Calculated properties

We ran r2SCAN on YMn4C3 (space group P4/mmm) and found that its formation energy is -0.03 eV/atom.